At the r2SCAN level, a zinc atom occupying an indium lattice site neighboring a silicon atom occupying an indium lattice site in bixbyite In₂O₃ shows a transition level above valence band (+1/0) of 0.28 eV.
At the r2SCAN with HSE06 band edges level, the nitrogen self-interstitial in orthorhombic Hf₃O₃N₂ (Cmcm) (remark: further charges may be stable) shows a transition level above valence band (+3/+1) of 1.13 eV, a transition level below conduction band (+3/+1) of 3.45 eV, a transition level above valence band (+1/0) of 1.52 eV, a transition level below conduction band (+1/0) of 3.06 eV, a transition level above valence band (0/-1) of 1.95 eV and a transition level below conduction band (0/-1) of 2.63 eV.
At the DD-RSH-CAM level, a phosphorus atom occupying a silicon lattice site in monoclinic ZrSi₂O₆ (C2/c) (remark: further charges may be stable) shows a transition level above valence band (+1/0) of 7.25 eV, a transition level below conduction band (+1/0) of 1.93 eV, a transition level above valence band (0/-1) of 7.77 eV and a transition level below conduction band (0/-1) of 1.41 eV.
At the r2SCAN+rVV10 with HSE06 band edges level, a sulfur vacancy defect in monoclinic GeSb₄S₇ (P2₁/m) (Wyck. 2e, frac. coords [0.54, 0.25, 0.32]) (remark: further charges may be stable) shows a transition level above valence band (+2/0) of 0.93 eV, a transition level below conduction band (+2/0) of 0.70 eV, a transition level above valence band (0/-2) of 0.96 eV and a transition level below conduction band (0/-2) of 0.67 eV.